Computed values

the reaction cyclo[CCH(O)CHCHCHCH]* → cyclo[CCH(O)CCHCHCH]* + H* on Mo(111) | harmonic transition-state theory on r2SCAN+rVV10//rev-vdW-DF2 (remark: the same calculation in rev-vdW-DF2 missed its lab check on barriers) | base-10 logarithm of the forward reaction rate constant in s⁻¹ at 200 °C 4.6 | base-10 logarithm of the forward reaction rate constant in s⁻¹ at 300 °C 6.1 | base-10 logarithm of the forward reaction rate constant in s⁻¹ at 400 °C 7.2 | common logarithm of the rate constant of the back reaction in s⁻¹ per site, at 300 °C and unit coverages 3.3
diamond-cubic Ge [Fd-3m, no. 227], substitutional Mo (Mo(Ge)), uncharged, 2 unpaired e⁻ | GGA-PBEsol (remark: from a small supercell, whose images affect the defect strongly; the host's gap nearly or wholly closes in this functional) | onsite force constant Φii of the molybdenum atom along any direction 13.6 eV/Å²